First-principles data

reaction cyclo[CH(Si)CHCHCHCH]* → (Cp)* + Si* on Si-terminated Mo3Si(110) by harmonic transition-state theory on RPBE//rev-vdW-DF2 -> log10 of the forward rate constant in s⁻¹ (200 °C) 7.9, log10 of the forward rate constant in s⁻¹ (300 °C) 8.7, log10 of the forward rate constant in s⁻¹ (400 °C) 9.2, log10 of the backward rate constant in s⁻¹ (300 °C, per site at unit coverages) 8.2
surface reaction Ti(CH3CH(CH2)CH3)Br3(ads) + H(ads) → TiBr3(ads) + CH3CH(CH3)CH3(ads) on aluminum-terminated Al3Ti(110) by harmonic transition-state theory on r2SCAN+rVV10//rev-vdW-DF2 (remark: the same calculation in rev-vdW-DF2 missed its lab check on barriers) -> log10 of the forward rate constant in s⁻¹ (200 °C, per site at unit coverages) 5.0, log10 of the forward rate constant in s⁻¹ (300 °C, per site at unit coverages) 6.6, log10 of the forward rate constant in s⁻¹ (400 °C, per site at unit coverages) 7.7
bond scission of adsorbed CH3CHCHC that gives CH2CHCHC* and H* on iridium (111) by harmonic transition-state theory on r2SCAN+rVV10//rev-vdW-DF2 (remark: the same calculation in rev-vdW-DF2 missed its lab check on barriers) -> log10 of the forward rate constant in s⁻¹ (200 °C) 7.4, log10 of the forward rate constant in s⁻¹ (300 °C) 8.3, log10 of the forward rate constant in s⁻¹ (400 °C) 9.0, log10 of the backward rate constant in s⁻¹ (300 °C, per site at unit coverages) 5.1
Mo(NH2)I* decomposition to Mo(NH)I* + H* over Mo/N-terminated β-Mo2N(001) by harmonic transition-state theory on r2SCAN+rVV10//rev-vdW-DF2 (remark: the same calculation in rev-vdW-DF2 missed its lab check on barriers; the program warned about an electronic state) -> log10 of the forward rate constant in s⁻¹ (200 °C) 1.5, log10 of the forward rate constant in s⁻¹ (300 °C) 3.6, log10 of the forward rate constant in s⁻¹ (400 °C) 5.1, log10 of the backward rate constant in s⁻¹ (300 °C, per site at unit coverages) 1.5